Simulation summary

At the HSE level, the neutral S vacancy (V_S) (site 1 of 3) in a sheet of Hf₂S₃Te (36-atom supercell) (remark: doubtful) shows a workfunction of 4.55 eV.
At the DFT-LDA level, the (110) surface of IrCo₂Al (P4/mmm, tetragonal) (film 7.4 angstroms in thickness) (remark: doubtful) shows a workfunction of 4.92 eV.
According to HSE, the (100) surface of LaRhPdIn₂ (P4/nmm, tetragonal) (film 6.8 angstroms in thickness) has a workfunction of 3.66 eV.
At the BEEF-vdW level, the (100) surface of HfIrGe (Pnma, orthorhombic) (film 12.9 angstroms in thickness) shows a workfunction of 3.60 eV.
At the GGA-PBEsol level, the (100) surface of CrB-type YGe (film 8.5 angstroms in thickness) shows a workfunction of 3.82 eV.
According to GGA-PBEsol, the (001) surface of Sc₆FeZn₅ (Immm, orthorhombic) (film 20.6 angstroms in thickness) has a workfunction of 3.81 eV.
At the r2SCAN-L level, the (110) surface of MgPtNiAl (F4̄3m, cubic) (film 12.8 angstroms in thickness) shows a workfunction of 4.37 eV.
According to HSE, the (100) surface of In4SnTe5 (I4/mmm) (6.6 Å film) has a workfunction of 4.64 eV.
At the SCAN+rVV10 level, the (110) surface of chromium monosilicide (CrSi) (P4/nmm, tetragonal) (film 10.6 angstroms in thickness) shows a workfunction of 4.69 eV. Experiment gives CrSi (P213) a work function of 3.47 eV (298 K).
According to HSE, the (110) surface of MnFe2Ni2 (P4/mmm) (6.9 Å film) has a workfunction of 4.17 eV.
At the DFT-LDA level, an isolated sheet of Hf₂PSe₂ (R3̄m, rhombohedral) (layer number N = 1) (remark: doubtful) shows a workfunction of 5.51 eV.
According to BLYP, the (110) surface of Ti₄AuZn (P4/mmm, tetragonal) (film 4.2 angstroms in thickness) has a workfunction of 3.03 eV.
At the MS0 level, the (100) surface of ZrAsS (Immm, orthorhombic) (film 7.2 angstroms in thickness) shows a workfunction of 4.19 eV.
At the SOGGA level, the (100) surface of Ti₅ZnSb₂ (I4/mcm, tetragonal) (film 10.4 angstroms in thickness) shows a workfunction of 4.19 eV.
At the rVV10 level, an isolated sheet of IrPt₂S₆ (C2/m, monoclinic) (number of layers: 2) shows a workfunction of 6.14 eV.
According to r²SCAN, the (100) surface of PtAl₃ (Pnma, orthorhombic) (film 3.4 angstroms in thickness) (remark: doubtful) has a workfunction of 4.64 eV.